Computed values

We ran r2SCAN on an In atom (bonded to 5 O; to 6 O without the defect; 2.33 Å from the defect) at an O vacancy holding one H (charge -1; as H on metal; the missing O was bonded to 1 In, 1 Ga and 1 Zn; nearest metals Zn at 1.7 Å, Ga at 1.7 Å, In at 2.3 Å, In at 2.8 Å and Zn at 3.2 Å) in amorphous phase of In-Ga-Zn-O with 2:1:3 cation stoichiometry (remark: such values missed their lab check, which had only other elements; a learned potential made the glass; it may ionize in a larger cell; metals trap two of the electrons, and in HSE06 such forms are almost never as stable as charge +1) and found that its QCC C_Q for In-115 is 204 MHz and its quadrupole asymmetry parameter η is 0.75. We ran r2SCAN on a Ga atom (with a share of the trapped electrons; neighbours O at 1.91, 1.97 and 1.97 Å; nearest metal Zn at 2.44 Å; 1.59 Å from the defect) at an O vacancy (charge 0; the missing O was bonded to 1 Ga and 3 Zn; nearest metals Ga at 1.6 Å, Zn at 1.7 Å, Zn at 2.6 Å, Zn at 2.8 Å and Ga at 3.2 Å) in amorphous Ga-Zn-O with Ga:Zn = 1:5 (remark: a learned potential made the glass) and found that its defect-induced increase in the s-electron population of the atom's sphere is 0.12. When the elementary step C₂H₆* + * → C₂H₅* + H* on Ni₂Al₃(101̄1) with Al termination is calculated with rev-vdW-DF2 (remark: this method missed its lab check), the barrier height from the adsorbed reactant to the transition state is 1.05 eV and the TS energy vs. gas-phase reactant is 0.83 eV. We ran r2SCAN+rVV10 on initially bare (110)-oriented rutile GeO₂ after a surface uptake of 2.8 × 10¹⁴ HF/cm² (cell area 1.07 nm²) (remark: sensitive to the slab's thickness) and found that its valence band edge of the top half of the slab, referenced to the vacuum level is -8.25 eV and its E_LUMO − E_vac for the upper half of the slab is -5.01 eV. When As replacing N adjacent to P replacing N in gallium nitride (charge +1, spin 1/2, about C1 symmetry, nucleus: Ga with 3 N at 1.92 Å and 1 As at 2.35 Å, 2.35 Å from the atom with the most spin) is calculated with PBEsol on HSE06 geometries, the ⁶⁹Ga quadrupolar coupling constant C_Q is 27.7 MHz and the Voronoi atomic spin population ρ is 0.064 electrons. We ran HSE06-D3(BJ)//r2SCAN+rVV10 on the reaction N-SiH2(NEt2)* + NH2 → N-SiH2(NH2)* + NEt2 (ligand's substitution by a radical; following N-H* + SiH2(NEt2)2 → N-SiH2(NEt2)* + HNEt2; the grafted Si is bonded to one NH of the surface) on NH₂/NH-terminated β-Si₃N₄(0001) (6.0 NH₂ nm⁻², 6.0 NH nm⁻²) (surface supercell of 1.50 nm²) (remark: not checked against measurements; the surface has already gained unpaired spins) and found that its adsorption energy of the reactant before it reacts (negative values mean binding) is -0.42 eV. We ran HISS + one-dimensional multiphonon theory with HSE06 coupling on Si replacing Hf in HZO in Pc (overall spin moment 1 μB when the defect charge is +1, 0 μB when it is 0) (remark: it has rearranged away from the named sites; the host also self-traps holes; near or past the s-wave limit, so it only shows fast capture; such values missed their lab check badly, and real capture can be far faster) and found that its hole capture cross-section σ_p at 300 K via direct multiphonon emission, defect charge q = 0 before capture is 2.2e-14 cm². When ZnEt2 adsorbed on amorphous Ta2O5 with 4.7 OH per nm² (coverage 0.79 per nm², intact) is calculated with r2SCAN+rVV10 (remark: one small patch, and a learned potential made the glass; the surface is metastable, as it has a lower form), the adsorbate net charge from Bader analysis is 0.01 e and the E_vac(after adsorption) − E_vac(before adsorption) is 0.47 eV. We ran r2SCAN+rVV10 on r2SCAN geometries on the recoil ejection of AlF from the surface of (111) surface of aluminum, initially bare, with 14.5 fluorine atoms added per square nanometer (outward normal kick, whole AlF moiety, anchored by 1 Al-Al and 4 Al-F back-bonds, Al 1.46 Å below the highest atom, 0.83 nm² cell, 0 K) (remark: the same calculation in r2SCAN missed its lab check on differences between elements' cohesive energies) and found that its frozen-geometry removal energy E_rem of neutral AlF is 8.31 eV. When O penetration into CoSi(100) (Co/Si termination) (4 O adatoms per cell (5.1 per nm²), the least tightly bound one going from its lowest-energy absorbed state up to 2.15 Å deep to the lowest-energy one 2.15–4.3 Å deep, the rest staying on the surface) is calculated with RPBE on rescaled rev-vdW-DF2 geometries (remark: not checked against measurements; magnetic, but relaxed without spin; not the effective barrier, as the route passes a lower minimum that would trap the atom), the energy of the saddle point relative to the starting site, without zero-point energy is 2.09 eV. When Hf replacing La adjacent to Hf replacing La in hexagonal lanthanum oxide in P3̄m1 (charge -1, spin 1/2, about C1 symmetry, nucleus: La with 7 O at 2.29 to 2.66 Å, 6.62 Å from the atom with the most spin) is calculated with DD-PBE0 on HSE06 geometries (remark: this charge is never the stable one; the cell is far too small for this state; the isotropic part lacks core polarization), the ¹³⁹La isotropic hyperfine coupling constant is 22.8 MHz and the axial component T of the ¹³⁹La A-tensor (A∥ = a_iso + 2T) is -0.42 MHz. When vacancy-assisted Si migration in Al1 Sc1 in Pm3̄m (Si_Sc + V_Sc start, lowest-energy pair with Si on the Al site, rich limits from the elemental phases or spontaneous vacancy formation, competing phases ignored) is calculated with r2SCAN (remark: this method missed its lab check; the whole cell distorts, so it may depend on the cell's size; may not be converged with the cell's size; diffusion in real samples may be far faster), the Sc-rich activation energy for diffusion via equilibrium vacancies is 2.14 eV and the Al-rich activation energy for diffusion via equilibrium vacancies is 1.16 eV.